Simulation summary

Compound; Case; Method; Remark; Areal sliding energy barrier [meV/Å²]; Theoretical shear strength for interlayer slip [MPa]; 2D stiffness coefficient C11 of a single layer [N/m]; 2D stiffness coefficient C12 of a single layer [N/m]
a bilayer of BiTeI (I-Bi-Te from the bottom) on BiTeI (Te-Bi-I from the bottom) sliding from AbC AcB to AbC BaC stacking; sites lettered from the bottom, anions in capitals; r2SCAN+rVV10; not checked against measurements; 1.008; 204; 31.5; 8.8